Computed values

crystal; symmetry; theory; result
GaAl2GeO5N; Cm; HSE; atomic volume 10 Å³/atom
LuGa(BO3)2(2-1-16) slab; R-3; r²SCAN; surface energy 1.1 J m-2
Hg2TlAs2; R-3m; rev-vdW-DF2; "density 9.38 g cm⁻³; total DOS at the Fermi energy 0.206 per eV per atom"
MgZr2S4; Fd-3m; r²SCAN; compression modulus 87 GPa
ordered W0.5Mo0.5S2; Pmmn; HSE06+D3; magnetic moment 0.0 μB/atom
In2Ta4O11; R-3c; r²SCAN; atomic volume 13 Å³/atom
GeTe2O8; C2/m; vdW-DF3-opt2; atomic volume 13 Å³/atom
PrN; R3m; Meep, on r2SCAN with the gap of HSE06; "wire-grid polarizer extinction ratio at 193 nm 38.7 dB; wire-grid polarizer transmittance at 193 nm 20 %"